Calculated properties

r2SCAN+U run on La3CoO6 (Cmc21) finished: high-frequency edge of the phonon DOS = 643 1/cm, highest Γ-point LO phonon wavenumber = 643 1/cm, arithmetic mean of the phonon frequencies = 280 1/cm, TD derived from the average phonon frequency = 537 K, largest frequency gap in the phonon band structure = 17 1/cm, zero-point energy (ZPE) = 52.1 meV/atom